Simulation summary

PBEsol on r2SCAN geometries gives Os at an interstitial site (Os_i) in Ti3SiC2 (P6_3/mmc) (remark: not checked against measurements) a heat of solution of Os from bulk osmium of 1.29 eV.

r²SCAN gives a Cu-on-Ni substitution (Cu_Ni) in NiSi2 (Fm-3m) (Δμi ≤ 0 and vacancy E_f ≥ 0 as the only bounds on the rich limits, no limits from other compounds) (remark: not checked against measurements) a solution energy of Cu under Ni-rich conditions, relative to bulk Cu of 1.32 eV and a solution energy of Cu under Si-rich conditions, relative to bulk Cu of 0.99 eV.

optB86b-vdW on r2SCAN geometries predicts that an Os-on-Nb substitution (Os_Nb) in NbAl3 (I4/mmm) (remark: not checked against measurements) has a solution energy of Os relative to bulk Os and bulk Nb of 1.34 eV.

r²SCAN gives B at an interstitial site (B_i) in Nb4N3 (I4/mmm) (most favorable B site, 6-fold coordinated by Nb, μ_B = μ(α-rhombohedral B)) (remark: not checked against measurements) a solution energy without ZPE correction of -0.73 eV.

RPBE on r2SCAN geometries predicts that a W-on-Si substitution (W_Si) in RuSi (Pm-3m) (Δμi ≤ 0 and vacancy E_f ≥ 0 as the only bounds on the rich limits, no limits from other compounds) (remark: not checked against measurements; may not be converged with the cell's size) has a solution energy of W under Ru-rich conditions, relative to bulk W of 2.26 eV and a solution energy of W under Si-rich conditions, relative to bulk W of 2.73 eV.

PBEsol on rescaled r2SCAN geometries gives the V_N–Cl complex in VN (P-6m2) (Cl with 6 V and 8 N neighbors, including N vacancy formation, chemical potentials from gaseous Cl2 for Cl and the pure element for N) (remark: not checked against measurements) a solution energy without ZPE correction of 4.03 eV and an E_sol incl. r2SCAN ZPE of 4.10 eV.

PBEsol on rescaled r2SCAN geometries gives the V_Au–B complex in AuAl2 (Fm-3m) (B with 8 Al neighbors, incl. vacancy formation, μ_B from α-B, μ_Au from elemental Au) (remark: not checked against measurements) a solution energy without ZPE correction of 2.11 eV.

HSE06 on r2SCAN geometries gives a single interstitial Ir atom in a-Zr2Al2O7 (charge state +2, EF at midgap, averaged over the lowest-energy site of each cell) (remark: not checked against measurements; a learned potential made the glass) a solution energy referenced to the isolated Ir atom of -3.49 eV.

PBEsol on rescaled r2SCAN geometries gives P at an interstitial site (P_i) in RhAl (Pm-3m) (lowest-energy site, P coordinated by 2 Al and 4 Rh, relative to gas-phase P2) (remark: not checked against measurements; the small cell strains the interstitial, raising its energy) a solution energy without ZPE correction of 4.32 eV and an E_sol incl. r2SCAN ZPE of 4.38 eV.

RPBE on r2SCAN geometries predicts that a Ga-on-Ru substitution (Ga_Ru) in Ru2Al3 (I4/mmm) (Δμi ≤ 0 and vacancy E_f ≥ 0 as the only bounds on the rich limits, no limits from other compounds) (remark: not checked against measurements) has a solution energy of Ga under Ru-rich conditions, relative to bulk Ga of 1.77 eV and a solution energy of Ga under Al-rich conditions, relative to bulk Ga of 0.08 eV.

optB86b-vdW on r2SCAN geometries gives a Hf-on-Pd substitution (Hf_Pd) in Pd2Si (P-62m) (most stable of the symmetry-inequivalent sites, chemical-potential limits from the pure elements or the onset of spontaneous vacancies, other compounds neglected) (remark: not checked against measurements; the whole cell distorts, so it may depend on the cell's size) a solution energy of Hf under Pd-rich conditions, relative to bulk Hf of -0.15 eV and a solution energy of Hf under Si-rich conditions, relative to bulk Hf of -1.16 eV.

HSE06 on r2SCAN geometries gives an additional titanium atom in an amorphous Si-rich SiN:H matrix with 13 atomic percent hydrogen (q = 0, average of the lowest-energy sites of the cells) (remark: not checked against measurements; the glass is a bond-switching model) a solution energy referenced to the isolated Ti atom of -4.01 eV.